HSE06 predicts that interstitial O near the interface of SiO₂ on the polar faces of GaN (6.2 Å into the amorphous SiO2 from interface 1, the Ga face, (0001), of GaN against SiO2, bonded to 1 O + 1 Si at charge +1, bonded to 1 Ga + 1 Si at charge -2) (remark: one site in one model; its depth differs with its charge; this method missed its lab check) has an isotropic part of the 17O hyperfine tensor at the atom with the largest spin, charge state +1 of -51.6 MHz.

HSE06 predicts that near-interfacial O_i defect in an a-HfO₂/a-InGaZnO₄ stack (interface 1, 0.0 Å deep in a-HfO₂, charge +2 bonded to 2 O, charge -2 bonded to 1 Ga + 1 Hf + 1 Zn) (remark: one site in one model; the defect moves or rebonds away from this site; this method missed its lab check) has an isotropic part of the 17O hyperfine tensor at the atom with the largest spin, charge state -1 of -88.1 MHz.

HSE06 gives O_i near the interface between amorphous Al₂O₃ and β-Ga₂O₃(2̄01) (0.7 Å into the β-Ga2O3 from interface 1, bonded to 1 Al + 1 Ga + 1 O at charge +1, bonded to 3 Al at charge -2) (remark: one site in one model; this method missed its lab check) an isotropic part of the 17O hyperfine tensor at the atom with the largest spin, charge state +1 of -43.7 MHz.

HSE06 predicts that substitutional magnesium (Mg_Ga) near the interface in an amorphous Al₂O₃-on-InGa₃Zn₂O₈ stack, both layers amorphous (0.3 Å from interface 1 in a-InGa₃Zn₂O₈, coordinated by 4 O) (remark: one site in one model; this method missed its lab check) has an isotropic part of the 17O hyperfine tensor at the atom with the largest spin, charge state 0 of -49.0 MHz.

HSE06 gives near-interfacial O_i defect in an a-HfO₂/a-In₃GaZn₂O₈ stack (5.1 Å deep in the a-HfO₂ layer measured from interface 1, with bonds to 3 Hf and 1 O when charged +2, and to 3 Hf when charged -2) (remark: one site in one model; the defect moves or rebonds away from this site; this method missed its lab check) an isotropic part of the 17O hyperfine tensor at the atom with the largest spin, charge state -1 of -53.3 MHz.

HSE06 predicts that near-interfacial O_i defect in an a-HfO₂/a-SiO₂ stack (amorphous HfO₂ layer, 3.4 Å away from interface 2, bonded to 2 oxygen when the charge is +2 and to 4 hafnium when it is -2) (remark: one site in one model; its depth differs with its charge; this method missed its lab check) has an isotropic part of the 17O hyperfine tensor at the atom with the largest spin, charge state +1 of -49.6 MHz.

HSE06 gives interstitial oxygen near the interface between amorphous SiO₂ and amorphous InGaZnO₄ in model 2 (host a-SiO₂, depth from interface 2: 0.4 Å, bonded neighbors: 2 O at q = +2, 1 Si and 2 Zn at q = -2) (remark: one site in one model; this method missed its lab check) an isotropic part of the 17O hyperfine tensor at the atom with the largest spin, charge state +1 of -52.1 MHz.

HSE06+D3(BJ) gives the oxygen interstitial (O_i) in the vicinity of the monolayer MoS₂/a-HfO₂ interface (0.4 Å into the monolayer MoS2 from interface 1, bonded to 3 Hf at charge +1, bonded to 3 Hf at charge -2) (remark: one site in one model; its depth differs with its charge; this method missed its lab check) an isotropic part of the 17O hyperfine tensor at the atom with the largest spin, charge state -1 of -49.5 MHz.